r²SCAN ΔSCF on r²SCAN+rVV10 geometries run on bare Mo(110) surface, surface Mo atom (bonded to 10 Mo, and to O of the adsorbate; 0.1 Å above the adsorbate-free surface's top heavy atom; one of 2 alike) beside intact adsorbed CoCp(CO)2, surface concentration Γ = 0.89 nm⁻² (remark: its lab check passed, but had no case like this) finished: E_B(Mo 3d5/2) (E_F = 0, calibrated to one experimental line) = 227.87 eV, XPS chemical shift of Mo 3d5/2 from the substrate component = -0.03 eV, initial-state term of ΔE_B(Mo 3d5/2) relative to the substrate line = 0.12 eV, final-state relaxation term in BE(Mo 3d5/2) − BE(substrate Mo 3d5/2) = -0.15 eV